DFT results

formula; functional; remark; energy of the surface-bond-breaking configuration relative to the lowest-energy intact configuration [eV]
a 3-atom W cluster on α-cristobalite SiO2(101) with 4.9 F per nm²; r²SCAN+rVV10; "this method missed its lab check; reactions weren't searched for, so a lower one may exist"; -1.82
cluster of 2 Mo atoms on a WSe2 monolayer; r²SCAN+rVV10; "this method missed its lab check; reactions weren't searched for, so a lower one may exist"; -2.85
Ir_2/NH-TiN(111) (full NH layer on the next N sites); r²SCAN+rVV10; "an idealized termination; this method missed its lab check; reactions weren't searched for, so a lower one may exist"; -2.27
Cu_3 adsorbed on Si(100)-(2×1) with every dimer terminated as NH2–Si–Si–H and all NH2 ends on the same side of the row; r²SCAN+rVV10; "this method missed its lab check; reactions weren't searched for, so a lower one may exist"; -0.30
cluster of 2 Ir atoms on a MoTe2 monolayer; r²SCAN+rVV10; "this method missed its lab check; reactions weren't searched for, so a lower one may exist"; -2.17
a 6-atom Cu cluster on Ge(100)-(2×1), with one H on each dimer atom; r²SCAN+rVV10; "this method missed its lab check; reactions weren't searched for, so a lower one may exist"; -2.14